With PBE+D3(BJ), we obtain for hexagonal PtSTe in P$\bar{6}$m2 a crystallographic density D$_x$ of 9.541 g/cm³, an average nearest-neighbor distance of 2.593 angstrom, a unit-cell edge length a of 3.592 angstrom, a unit-cell parameter c of 11.05 angstrom and an avg. NN distance at the Pt site (6 neighbors) of 2.593 angstrom.